Crystal	Space group	Theory	Remark	Bulk modulus B [GPa]
RbLaSe2	P-3m1, no. 164	DFT (PBEsol)	-	33
Te2As2S	R-3m, no. 166	rVV10	-	38
ZrB	Cmcm, no. 63	r2SCAN meta-GGA	-	173
MoPt2Cu	Pmmm	PET-OMat-S (machine-learned potential)	-	219
SrNi4O8	R-3m	MACE-MPA-0 (machine-learned potential)	doubtful: the cell is unstable against strain in DFT	135
ordered InAs0.5Sb0.5	Pmm2, no. 25	r2SCAN meta-GGA	-	49
Ba2TiPtO6	Fm-3m, no. 225	DFT (PBEsol)	-	182
KRbCrH5	Pmmm	PET-OMat-S (machine-learned potential)	not the ground state	19
Sc2Pd3In2	R-3m, no. 166	MACE-MPA-0 (machine-learned potential)	-	86
Sr2PdH4	I4/mmm, no. 139	DFT (PBEsol)	-	42
Ta2RhSi2	P4/mbm, no. 127	PET-OMat-S (machine-learned potential)	doubtful: it relaxed to a cell whose proportions differ from the given one's by over 8%	194
WPd2	Immm, no. 71	HSE06 hybrid DFT	-	268